DFT results

According to r2SCAN+rVV10 and r2SCAN, Bi(HSeO₃)(SeO₃) (Cc) has an electron polaron coupling constant α of 3.51, an electron polaron binding energy of 158 meV, an electron polaron mass of 2.1 mₑ and an average ħω_LO of 43 meV.
According to HSE06 with spin–orbit coupling, As₂Te₂S (R3̄m) has a S_undoped(600 K) of -229 μV/K and a S_undoped(900 K) of -132 μV/K.
According to HSE06 with spin–orbit coupling, hole transport in BaAg₂TiS₄ (I222) has a thermoelectric power (TEP) at 600 K with doping of 1e+18 per cubic centimetre of 464 μV/K, a thermoelectric power (TEP) at 600 K with doping of 1e+19 per cubic centimetre of 270 μV/K and a thermoelectric power (TEP) at 600 K with doping of 1e+20 per cubic centimetre of 106 μV/K.
According to r2SCAN, Fe₂MnAl (I4mm) has an upper limit of the phonon spectrum of 384 cm⁻¹, an average phonon frequency of 215 cm⁻¹, a Debye temp. (from avg. phonon frequency) of 413 K, a maximum phonon gap width Δω_max of 12 cm⁻¹, a zero-point vibrational energy of 40.0 meV atom⁻¹ and a constant-volume specific heat (Cv, 298 K) of 0.467 J/g·K.
At the HSE06 level, indium tantalate (I4₁md) shows a high-frequency dielectric constant of 4.34, a refractive index of 2.08, a n_max − n_min of 0.078, a normal-incidence reflectivity from ε_∞ of 0.123 and an electronic polarizability volume of 9.29 Å³ per formula unit.
At the r2SCAN level, Hf₂ZrN₂ (R3̄m) shows a sum of the 0 K compliance matrix elements S11 and S12 of 2.30 1/TPa, a S13 at 0 K of -0.71 1/TPa and a S33 at 0 K of 2.95 1/TPa.
According to r2SCAN, MgZrN₂ (Pnma) has an electron polaron coupling constant α of 1.15, an electron polaron binding energy of 92 meV, an electron polaron mass of 0.77 mₑ, a Fröhlich α (holes) of 1.09, a hole polaron stabilization energy of 88 meV and a m_pol (holes) of 0.64 mₑ.
At the r2SCAN level, Fe₂AlGe (Fm3̄m) shows an atomic volume of 12 Å3/atom.